Simulation summary

a mean-field microkinetic model on r2SCAN+rVV10//rev-vdW-DF2 (worse than guessing on published processes) gives thermal ALD of Ru on Ru(10-11) using (ethylbenzene)(1,3-cyclohexadiene)Ru(0) followed by N2H4 (doses: 10 Pa for 2 s then 100 Pa for 10 s, with 5 s purges, PhEt: ethylbenzene, chd: 1,3-cyclohexadiene) (remark: this model missed its lab check; the model has no sink for the precursor's carbon, so any that stays limits growth; self-limited growth, with solid C favoured) a net Ru loading per cycle at T = 400 °C of 0.16 atoms/nm².